At the r2SCAN+rVV10 level, the band of the bend of OH bonded to two Hf (the 4th highest in wavenumber of 4 such; one mode per cell) at the reacting site after the step O-H* + WF6 → O-WF5* + HF on OH-covered monoclinic HfO2(-111) (2.3 terminal OH nm⁻², 2.3 bridging OH nm⁻²) (simulation cell of 1.3 nm²) (remark: such values missed their lab check in r2SCAN+rVV10; the product may have lower forms) shows a harmonic vibrational frequency of 616 1/cm. At the RPBE at r2SCAN's lattice level, the (C_i–Pt_Si) defect complex in diamond cubic Si (Fd-3m) (charge +1, Cs symmetry, local vibrational mode: the 2nd highest of 2) shows a harmonic mode frequency ω (64-site supercell, Brillouin zone sampled at one point) of 677 1/cm. According to r2SCAN+rVV10, a gain peak (mostly the antisymmetric C-H stretch of CH3 bonded to Si) in the infrared difference spectrum (after less before, reacting groups only, field normal to the surface, 20 cm-1 line width) of the step O-H* + SiMe3(NMe2) → O-SiMe3* + HNMe2 on dried a-SiO2 surface (strained, exposed Si, 1.4 free OH nm⁻²) (simulation cell of 1.5 nm²) (remark: such values missed their lab check in r2SCAN+rVV10; one small patch, and a learned potential made the glass; the product may have lower forms) has a harmonic vibrational frequency of 3101 1/cm. At the r2SCAN+rVV10 level, the band of the N-H stretch of hydrogen-bonded NH bonded to three Al (one mode per cell) at the reacting site after the step N-H* + SiMe3(NMe2) → N-SiMe3* + HNMe2 on AlN(10-10), with one NH2 on each top Al and one H on each top N (0.9 nm² cell) (remark: the product may have lower forms) shows a harmonic vibrational frequency of 3225 1/cm and a harmonic frequency with H replaced by D of 2355 1/cm. At the rev-vdW-DF2 level, the band of the antisymmetric N-H stretch of NH2 bonded to two Mo (one mode per cell) at the reacting site after the step NH3 → NH2* + H* (NH3 dissociates at a bond to H) on adsorbate-free Mo(110) (simulation cell of 1.1 nm²) (remark: such values missed their lab check in r2SCAN+rVV10; the product may have lower forms) shows a harmonic vibrational frequency of 3390 1/cm. According to HSE06 at r2SCAN's lattice, the (V_Y–Si_Y) defect complex in cubic Y2O3 (Ia-3) (charge -2, C1 symmetry, local vibrational mode: the 3rd highest of 4, mainly a stretch of O-Si) (remark: its lab check passed, but had no case like this) has a harmonic frequency of 765 1/cm. According to r2SCAN meta-GGA, the (H_i–C_Si) defect complex in β-Si3N4 (charge -1, Cs symmetry, local vibrational mode: the 3rd highest of 4 found about its light atoms, a bend or wag of H across its bond to C) (remark: the defect has a further local mode, which wasn't calculated) has a harmonic frequency of 1400 1/cm and a harmonic wavenumber ν̃ with the defect's carbon-12 atom replaced by carbon-13 of 1399 1/cm. At the r2SCAN meta-GGA level, the (N_C–N_C) defect complex in 4H-SiC (4H polytype, charge 0, Cs symmetry, local vibrational mode: the highest of 2, in a phonon gap) (remark: its lab check passed, but had no case like this) shows a harmonic frequency of 699 1/cm and a vibrational frequency in the harmonic approximation with both defect N atoms labeled as ¹⁵N rather than ¹⁴N of 684 1/cm. According to DFT (PBEsol), the band of the bend of OH bonded to Hf and three Mg (the lower in wavenumber of 2 such; one mode per cell) at the reacting site after the step O-H* + HfCl4 → O-HfCl3* + HCl on hydroxylated MgO(111), with 13.1 bridging OH per nm² (simulation cell of 0.9 nm²) (remark: such values missed their lab check in r2SCAN+rVV10; the product may have lower forms) has a harmonic vibrational frequency of 795 1/cm. At the r2SCAN meta-GGA level, the (H_i–Ca_Al) defect complex in alpha-Al2O3 (R-3c) (charge +2, C1 symmetry, local vibrational mode: the highest of 2, mainly a stretch of O-H) (remark: rough, as the stretch pulls hard on its neighbours) shows a harmonic frequency of 3315 1/cm, a harmonic vibrational frequency of the deuterated defect (H → D) of 2411 1/cm and a harmonic vibrational frequency with ¹⁸O substituted for ¹⁶O at an O site 0.99 Å from the defect H atom of 3305 1/cm. According to r2SCAN meta-GGA, the (W_In–C_O) defect complex in bixbyite In2O3 (Ia-3) (charge +1, C1 symmetry, local vibrational mode: the 2nd highest of 2, mostly of atoms other than the defect's C) (remark: its lab check passed, but had no case like this; may lie within the host's longitudinal optical band) has a harmonic frequency of 666 1/cm. At the rev-vdW-DF2 level, the band of the antisymmetric Hf-Cl stretch of Cl bonded to Hf (2 modes per cell) at the reacting site after the step Ge-H* + HfCl4 → Ge-HfCl3* + HCl on Ge(100)-(2×1) with the dangling bond of each dimer atom saturated by H (simulation cell of 1.3 nm²) (remark: the product may have lower forms) shows a harmonic band position averaged over modes with intensities as weights of 384 1/cm. At the ωB97X-D3(BJ) level, gaseous Sb4⁺ (doublet, cation of: tetraantimony) shows an ω_harm (mode 1 of 6, numbered by increasing wavenumber) of 111 1/cm, an ω_harm (mode 2 of 6, numbered by increasing wavenumber) of 132 1/cm, an ω_harm (mode 3 of 6, numbered by increasing wavenumber) of 151 1/cm, an ω_harm (mode 4 of 6, numbered by increasing wavenumber) of 221 1/cm, an ω_harm (mode 5 of 6, numbered by increasing wavenumber) of 221 1/cm and an ω_harm (mode 6 of 6, numbered by increasing wavenumber) of 278 1/cm. At the rev-vdW-DF2 level, the band of the antisymmetric Hf-N stretch of N bonded to two C and Hf (mixed with the rock of CH3 bonded to N; 2 modes per cell) at the reacting site after the step Si-H* + Hf(NMe2)4 → Si-Hf(NMe2)3* + HNMe2 on Si0.5Ge0.5(100)-(2×1), with one H on each dimer atom (1.2 nm² cell) (remark: one random arrangement of the alloy; the product may have lower forms) shows a harmonic band position averaged over modes with intensities as weights of 530 1/cm. According to ωB97X-D3(BJ), gaseous B(SH)⁺ (doublet, cation of: (sulfanyl)boron) has an ω_harm (mode 1 of 3, numbered by increasing wavenumber) of 630 1/cm, an ω_harm (mode 2 of 3, numbered by increasing wavenumber) of 1023 1/cm and an ω_harm (mode 3 of 3, numbered by increasing wavenumber) of 2582 1/cm.